formula, space group, theory, remark, bulk modulus K [GPa]
HfZrTa2Si2, I4mm, HSE06, -, 171
In2AgLiSe4, I-4, HSE12s, -, 40
Zr3Co6Al2In, Immm, PET-OMat-S (machine-learned potential), -, 149
BiPtLaO6, P312, LDA, -, 141
BaCa5Si2O2, Imm2, PET-OMAD-S (machine-learned potential), -, 56
InScN2, Pmm2, PBEsol, -, 194
Zr3HfCN3, P3m1, PBEsol, -, 255
Zn4PdHf, P4/mmm, PET-MAD-S 1.6 (machine-learned potential), -, 106
Ag3CuGe2S4Te2, P1, PBEsol, -, 60
ZrTi2PdO, I4/mcm, PBEsol, -, 182
CuSr2O2I, R-3m, r2SCAN, -, 50
GeSi3C3Sn, Amm2, HISS, -, 161
NiMoW2, P4/mmm, PBEsol, -, 283
TiSi2C3, Pmm2, PBEsol, -, 199
CaMoB4, P6/mmm, HSE06, -, 206
InBN2, I-42d, PBEsol, -, 229
CuZr2B2, Cmmm, PBEsol, -, 170
GaSnLiF6, P312, PET-MAD-S 1.6 (machine-learned potential), -, 63
PdRuP, F-43m, PBEsol, -, 237
Mg2Hg2Sr3P4, P-3m1, PBEsol, -, 54
Ba4SSe3, P4/mmm, PET-OMat-S (machine-learned potential), -, 36
Ta2W3CN4, P3m1, PBEsol, -, 389
K4InI4Br, Cm, PBEsol, -, 14
SnAcMgBr, R-3m, rVV10, -, 36
NaInSnF6, P312, HISS, -, 21
Sn2SiGe2, Cm, PET-OMat-S (machine-learned potential), -, 49
NiFe3Hf8, P422, PBEsol, -, 143
Ta3Pt, Pm-3n, r2SCAN, -, 240
CsRb2InI6, R3, PBEsol, -, 9
Ga5P4As, Imm2, PBEsol, -, 81
Si3GeS6Se2, P1, rVV10, doubtful: it relaxed to a cell whose proportions differ from the given one's by over 8%, 18
GaAlSrTe4, I222, SevenNet-0 (machine-learned potential), -, 24